Calculated properties

| Compound | System | Functional | Remark | Mean energy of the second-lowest majority-spin Hf d level in the conduction band relative to the VBM [eV] | Second-lowest majority-spin Hf d conduction-band level bottom above the VBM [eV] | Upper edge of the second-lowest majority-spin Hf d resonance in the conduction band relative to the VBM [eV] | Filling fraction of the second-lowest Hf d level in the conduction band for the majority spin [%] | Share on Hf of the second-lowest majority-spin Hf d level in the conduction band [%] |
|---|---|---|---|---|---|---|---|---|
| InP (F-43m) with Hf on 3.12% of the In sites (6.1×10²⁰ cm⁻³) | periodic array of neutral dopants, at the undoped r2SCAN+rVV10 lattice, no spin-orbit coupling | LAK on r2SCAN geometries | not checked against measurements; dopant states pin the Fermi level, so the carrier count is an estimate | 2.65 | 2.37 | 2.77 | 0.0 | 31 |